According to PET-MAD, harmonic, on a structure that the potential relaxed and DFT didn't, N$_{5}$Ti$_{3}$Y (Cmcm) has a lowest Γ-point optical phonon frequency from a machine-learned potential (negative if imaginary) of 69 cm^-1, a highest Γ-point phonon frequency without LO-TO splitting (machine-learning potential) of 765 cm^-1, a phonon ω$_{min}$ over cell-doubling q (ML potential, < 0 if imaginary) of 27 cm^-1, a MLIP minimum phonon frequency ω$_{min}$ (negative if imaginary, otherwise 0) of 0 cm^-1, a highest phonon frequency from a machine-learned interatomic potential of 790 cm^-1 and an average phonon frequency from a machine-learning interatomic potential of 387 cm^-1. At the r²SCAN+U fit to orders level, Mn$_{6}$NaO$_{12}$P (I4$_{1}$/acd) (transition: Curie) shows a MFA Curie temperature from a fit to different magnetic orderings of 310 K, a paramagnetic Curie temperature θ$_{p}$ by total-energy mapping of magnetic orders of 310 K, a magnon bandwidth from energy mapping of 67 meV and a D$_{sw}$ (energy-mapping method) of 65 meV Å². According to HSE06+D3, Cu$_{2}$OsTeTi$_{8}$ (P$\bar{1}$) has a formation energy per atom of -0.33 eV/atom. According to r²SCAN+U, Ba2Y2CuPtO8 (Pnma) has a bulk modulus of 132 GPa. At the r²SCAN level, AlB2 (P6/mmm) (no spin) shows a formation energy per atom of -0.04 eV/atom. When AlB2 (P6/mmm) is measured, the formation enthalpy is -16 kcal/mol (298 K). According to r²SCANh, Li27Mg6Mn5N22 (P1) has a volumetric mass density of 2.55 g/cm^3 and a decomposition energy (negative if stable) of 55 meV per atom. According to r²SCAN, Cr$_{3}$KO$_{9}$Si$_{2}$ (P6$_{3}$/mmc) has a maximum atomic magnetic moment μ$_{max}$ of 2.32 μ_B, a magnetization of 0.00 T and a ferromagnetic stabilization energy relative to the lowest competing magnetic order of -51.9 meV per magnetic atom. At the r²SCAN level, C$_{3}$Nb$_{3}$Sb (Pmmm) (remark: the magnetic order is undecided) shows a maximum atomic magnetic moment μ$_{max}$ of 0.10 μ_B, a magnetization of 0.02 T, a magnitude of the spin polarisation of the Fermi-level density of states of 1 % and a ferromagnetic stabilization energy relative to the lowest competing magnetic order of 1 meV per magnetic atom. At the r²SCAN level, the (01$\bar{1}$3) surface plane of B$_{2}$I$_{12}$Mg$_{3}$ (P$\bar{3}$) shows an E$_{surf}$ of 0.08 J/m2. According to HSE06, FeN$_{2}$W (P6$_{3}$/mmc) has a calculated bandgap of 0.63 eV. According to diffusion Monte Carlo on cohesion (with LDA's fixed nodes), O$_{5}$SiSr$_{3}$ (P4/ncc) has a DMC atomization energy per atom of 5.82 eV/atom. At the r²SCAN level, the (010) surface plane of IrRh$_{4}$Zr (Cmmm) shows an electron work function of 4.62 eV.